{"compound": "clean Mo(110) surface", "system": "Co atom (bonded to 5 C, and to 4 Mo of the surface) of intact adsorbed CoCp2, adsorbate coverage of 0.89 per nm²", "method": "RPBE ΔSCF on r²SCAN+rVV10 geometries", "remark": "not checked against measurements; partly dissociated, with a bond stretched by over 18%; less sure for a transition metal in a compound", "core-level Co 2p3/2 binding-energy shift (relative to Co bonded to 7 C in gaseous CoCp(CO)2, after adding the adsorbate-free surface's work function) [eV]": -3.23}